Computed values

monoclinic HfO2 [P21/c], Cr on Hf's site, charge -1, 3 unpaired electrons, no free-carrier scattering, 1e20 defects/cm³, averaged over directions | HSE06 (partly with r²SCAN force constants) + T-matrix and Boltzmann transport (remark: the same calculation in r2SCAN missed its lab check on dopants that give free carriers; the defect's scattering is probably a little low; leaves out scattering by the defect's spin or reorientation; the host's anharmonic force constants fit less well than usual) | κ_L at 200 K: 18.5 W m⁻¹ K⁻¹ | κ_L at 400 K: 8.90 W m⁻¹ K⁻¹ | κ_L at 600 K: 6.08 W m⁻¹ K⁻¹
ferroelectric NbLiO₃, Agᵢ defect | DFT-r2SCAN (remark: this charge state isn't settled) | d_min(Ag–O), q = 0: 2.17 angstrom
α-quartz SiO₂ [#154], Mg_Si–Cuᵢ, charge +2, spin 3/2, about C1 symmetry, nucleus: O with 1 Si at 1.68 Å and 1 Mg at 1.95 Å, with the most spin | r²SCAN on HSE06 geometries | e²qQ/h for ¹⁷O: -13.1 MHz | spin density integrated over the atom's Voronoi cell: 0.778 electrons
TiC [#225], V_Ti–Cl complex, V_Ti-trapped Cl, 5 Ti/6 C coordination, host C relaxed away from lattice sites, V_Ti formation counted, referenced to Cl₂(g) and pure Ti | DFT-r2SCAN (remark: not checked against measurements) | solution energy without ZPE correction: 5.96 eV | ZPE-corrected solution energy: 6.02 eV
initially bare α-Al2O3(0001), then modified (O replaced by 2 F: 5.1 per nm²), recoil ejection of AlF from the surface, kick along the outward normal to the group AlF as a whole, which has 2 Al-O and 2 Al-F bonds to the surface and whose Al lies 1.15 Å below the highest atom, 1.37 nm² cell at 0 K, one trajectory after a recoil of 7.644 eV, the departing fragment being the kicked atoms with any ligands that hung on them, less any that have broken away | r²SCAN molecular dynamics (remark: may be off, as the trajectory didn't conserve energy well) | sphere-projected magnetic moment of the leaving fragment at 231.74 fs: 0.00 Bohr magnetons
bare RuAl(110) surface, ordered monolayer of the carboxylic acid C7HF5O2 (R-COOH → RCOO* + ½ H2, R = pentafluorophenyl), molecular coverage 3.19 nm⁻², 2 per periodic cell | optB88-vdW on rev-vdW-DF2 geometries (remark: not checked against measurements; r2SCAN+rVV10's magnetism here may be an artefact; noisy by about 0.05 eV) | surface work function prior to functionalisation: 4.92 eV
Si(100)-(2×1):F with one F per dimer atom, etch step (*Si)2(*SiF)SiF + F(g) → (*Si)2SiF2 + *SiF• (F• breaking the Si-Si dimer bond; biaxially strained by -2%), periodic slab with a lateral area of 1.14 nm² | r²SCAN+rVV10 | change in outward dipole moment per cell from the initial surface to the adsorbed products: 0.01 e Å
the gas-phase protolysis AlH(CH3)Cl + H2 → AlH2Cl + CH4 | transition-state theory with Eckart tunneling on r²SCAN-D4//ωB97X-D3(BJ) (remark: the same calculation in ωB97M-V missed its lab check on rates) | common logarithm of the high-pressure limiting rate coefficient in cm³ molecule⁻¹ s⁻¹ at 100 °C: -26.5 | common logarithm of the high-pressure limiting rate coefficient in cm³ molecule⁻¹ s⁻¹ at 200 °C: -23.6 | common logarithm of the high-pressure limiting rate coefficient in cm³ molecule⁻¹ s⁻¹ at 300 °C: -21.6 | common logarithm of the high-pressure limiting rate coefficient in cm³ molecule⁻¹ s⁻¹ at 400 °C: -20.2
atomic Cl on the Mo(100) surface, 1.3 Cl atoms/nm², most stable site | RPBE on rescaled rev-vdW-DF2 geometries (remark: the same calculation in rev-vdW-DF2 missed its lab check on pure metals) | reaction energy of HCl(g) → Cl* + ½ H₂(g), negative if exothermic: -1.91 eV
GaN (0001) bearing three Cl atoms for each four Ga atoms of the top layer, one impact of a neutral 15 eV Ar atom, normal incidence, aimed 0.1 Å from the highest atom (Cl), path passing 0.13 Å from Cl 2.1 Å above the top and 0.40 Å from Ga at the top, slab at 0 K | r²SCAN+rVV10 on r²SCAN geometries (remark: not checked against measurements; one trajectory, not a mean; too near zero to tell its sign) | residual energy change ΔE (relaxed slab and departed species at rest minus unperturbed slab and free projectile): 0.01 eV
Si monovacancy near the interface between Si₄O₅N₂ and Si(001), 0.6 Å into the Si from interface 2, at a site bonded to 2 O + 2 Si, Fermi level at the VBM of Si, against Si | DFT-HSE06 (remark: one site in one model; includes a wider rearrangement of the stack; its rebonding leaves an atom further out short of a bond; not checked against measurements) | formation energy, charge state +2: 3.62 eV
wurtzite AlN [P63mc], Hf on Al's site next to a vacancy of Al, charge 0, spin 1, about Cs symmetry, nucleus: Al with 4 N at 1.87 to 1.89 Å, 1.87 Å from the atom with the most spin, mean of 2 alike, the lower in isotropic coupling's size of 2 such | DFT-HSE06 (remark: the isotropic part lacks core polarization) | isotropic component of the aluminum-27 hyperfine interaction: -14.6 MHz | axial part b of the aluminum-27 hyperfine interaction (A∥ = A_iso + 2b): 0.60 MHz
c-BN, B_N defect, charge 0, spin 1, about Cs symmetry, nucleus: N with 4 B at 1.54 to 1.58 Å, 2.57 Å from the atom with the most spin, mean of 2 alike | DFT-HSE06 (remark: the ground state is unsure) | smallest-magnitude principal value of the ¹⁴N hyperfine tensor: 2.61 MHz | principal component of A(¹⁴N) with the second-largest magnitude: 3.04 MHz | largest-magnitude principal value of the ¹⁴N hyperfine tensor: 7.34 MHz | core spin-polarisation contribution to the ¹⁴N Fermi contact term: -1.37 MHz
reaction SiN(CH₃)₂* + H* → HN(CH₃)₂* + Si* on Co/Si-terminated CoSi₂(110) | RPBE//rev-vdW-DF2 (remark: the saddle is only one stage's, and another may be higher; DFT didn't follow the whole path) | ΔE‡ from the separately adsorbed reactants: 0.98 eV
pristine (1̄11) facet of m-ZrO₂, C atom (bonded to 3 H and N; C-N 1.47 Å; one of 9 alike) of intact adsorbed Ta(NMe2)5, adsorbed at an areal density of 0.75/nm² | r²SCAN+rVV10 (remark: partly dissociated, with a bond stretched by over 18%) | minimum C–H bond length: 1.09 angstrom | d_max(C–H): 1.10 angstrom | z coordinate relative to the highest non-hydrogen atom of the slab without adsorbate: 1.6 angstrom
P42/nmc tetragonal HfO₂ containing 12.5% lanthanum and 6.25% molybdenum on the metal sites, zero pressure, one Hf₂₆La₄Mo₂O₆₄ SQS | DFT-HSE06 (remark: the same calculation in r2SCAN+rVV10 missed its lab check; the tetragonal cell is distorted, and is tetragonal only on average) | ε_r^S (static, mean): 31.2 | minimum principal value of the static relative permittivity tensor at fixed strain: 21.3 | intermediate principal clamped static permittivity ε^S: 34.4 | largest principal static relative permittivity ε^S: 37.9
the second transition state in the aqueous cleavage of the Si-C bond of Si(OH)2-CH2 in the ring Si(OH)2CH2(SiH2CH2) (a cluster model of SiC or SiCO) by HF, 3 further explicit waters, etchant at 1 mol/L, associative path; at this point: Si-C breaks and 2 H transfers | ωB97M-V/SMD//B3LYP-D4 | Si-C Wiberg bond order (bond to the leaving group): 0.25 | q_IAO(central Si): 1.80 e | IAO atomic charge on the departing C atom: -1.23 e
ZrHfO₄ [#7], F_O–Hᵢ, O site, 1 Hf + 2 Zr neighbours at a mean 2.11 Å, net moment 1 μB at charge -1 and 0 μB at charge -2 | HISS (remark: one charge is never the lowest (negative U); this method missed its lab check) | (-/2-) double acceptor level above the valence band: 5.83 eV | (-/2-) double acceptor level below the conduction band: 0.67 eV
gas-phase dissociation SeMe(NEt2)⁺ → SeMe⁺ + NEt2 | ωB97M-V//ωB97X-D3(BJ) (remark: not checked against measurements; the ion is at best metastable) | 0 K dissociation energy: 3.65 eV
amorphous GaZnO_x (Ga/Zn = 5/1), O atom (neighbours Ga at 1.79 Å (which has 3 O), Ga at 1.92 Å (5 O), Ga at 2.02 Å (5 O); 3.16 Å from the defect) at an O vacancy with one H 2.2 Å away (charge 0; as H on metal; the missing O was bonded to 2 Ga and 1 Zn; the metals nearest to the vacant site are Ga at 1.8 Å, Ga at 2.0 Å, Zn at 2.4 Å, Ga at 3.1 Å and Ga at 3.1 Å) | LAK on r²SCAN geometries (remark: a learned potential made the glass; this form is never the stable one in HSE06) | s-projected atomic spin population (PAW sphere): 0.005 electrons | p-orbital spin population in the atom's PAW sphere: 0.082 electrons
gaseous Ir(EtCp)(cod), name: (1,5-cyclooctadiene)(ethylcyclopentadienyl)iridium | binary-encounter-Bethe (BEB) theory on G0W0 levels//ωB97X-D3(BJ) (remark: not checked against measurements) | electron-impact ionisation rate coefficient for Maxwellian electrons at kT = 2 eV: 2.8e-15 m³/s | electron-impact ionisation rate coefficient for Maxwellian electrons at kT = 3 eV: 1.6e-14 m³/s | electron-impact ionisation rate coefficient for Maxwellian electrons at kT = 5 eV: 8.5e-14 m³/s | electron-impact ionisation rate coefficient for Maxwellian electrons at kT = 10 eV: 3.8e-13 m³/s
amorphous InZnO_x (In/Zn = 5/1), In atom (bonded to 5 O; 3.85 Å from the defect) at an O vacancy with one H 2.8 Å away (charge -1; as H on metal; the missing O was bonded to 3 In; the metals nearest to the vacant site are In at 1.5 Å, In at 1.9 Å, In at 2.3 Å, In at 2.8 Å and In at 3.4 Å) | HSE06 on r²SCAN geometries (remark: such values missed their lab check, which had only other elements; a learned potential made the glass; metals trap two of the electrons, and in HSE06 such forms are almost never as stable as charge +1) | indium-115 quadrupolar coupling C_Q: 90 MHz
beta-Si₃N₄ [#176], P_Si–Vac_N, N site with Si coordination number 3 and average bond distance 1.74 Å, supercell moment 1 μB for charge -1, 0 μB for charge -2 | r²SCAN + one-dimensional multiphonon theory with HSE06 coupling (remark: one charge is never the lowest (negative U); the carrier changes its orbital on the way; such values missed their lab check badly, and real capture can be far faster) | electron capture cross section by direct multiphonon emission at 300 K for the defect in charge state -1: 1.5e-16 cm²
gaseous SiF2(NHMe), name: difluoro(methylamido)silicon | binary-encounter-Bethe (BEB) theory on G0W0 levels//ωB97X-D3(BJ) (remark: not checked against measurements) | electron energy at which the ionization cross section peaks: 88 eV